{"compound": "SiS2(110) (Ibam)/KAlF4(001) (P4/mbm), lattice match 2", "method": "r2SCAN+rVV10", "W_sep [J m-2]": 0.140, "closest atomic contact across the interface [Å]": 2.91, "potential step due to the interface dipole [eV]": 0.386}
{"compound": "HoMg(100) (Pm-3m)/Y3GaO6(110) (Cmc21)", "method": "r2SCAN+rVV10", "remark": "this method failed a lab check: work of separation", "W_sep [J m-2]": 1.73}
{"compound": "I4/mmm Ba2SnO4(001) on Fm-3m SrS(100)", "method": "r2SCAN+rVV10", "W_sep [J m-2]": 1.18, "closest atomic contact across the interface [Å]": 2.60, "potential step due to the interface dipole [eV]": -1.44}
{"compound": "Fm-3m SrO(100) on I-43m Li3NbO4(100)", "method": "r2SCAN+rVV10", "W_sep [J m-2]": 0.924, "closest atomic contact across the interface [Å]": 1.95, "potential step due to the interface dipole [eV]": -1.71}